Crystal & Symmetry & Method & Formation enthalpy [eV atom⁻¹] & observed \\
\hline
BiAsTe3 & R3m & r2SCAN+D4 & -0.10 & - \\
HgO & P4122 & r2SCAN+rVV10 & -0.37 & HgO (red, Pnma): formation enthalpy = -91 kJ/mol (298 K) \\
rhombohedral ZrU4C3 & R-3m & DFT (r2SCAN) & -0.44 & - \\
monoclinic ZrThBa2O6 & C2/m & DFT (r2SCAN) & -3.59 & - \\
orthorhombic KRhC2N2 & Amm2 & DFT (r2SCAN) & -0.24 & - \\
Mn2CoGe2 & Pnma & DFT (r2SCAN) & -0.17 & - \\
tetragonal Ni2VScGe2 & P-4m2 & DFT (r2SCAN) & -0.59 & - \\
rhombohedral TaRb3Se4 & R3c & DFT (PBE) & -1.14 & - \\
orthorhombic LaSrTe2 & Pnma & DFT (PBE) & -1.58 & - \\
triclinic InFeI4Br & P1 & r2SCAN+U & -0.56 & - \\
triclinic Fe2Na3O5 & P-1 & r2SCAN+U & -1.69 & - \\
monoclinic MnAsF8 & C2/m & r2SCAN+U & -2.40 & - \\
cubic NiMg6O8 & Fm-3m & r2SCAN+U & -2.63 & - \\
monoclinic MnCuNaO4 & P21/m & r2SCAN+U & -1.50 & - \\
orthorhombic NaOCN & Pnma & DFT (PBE) & -0.94 & - \\
rhombohedral Cr2Fe2KSe5 & R3m & DFT (r2SCAN) & -0.68 & - \\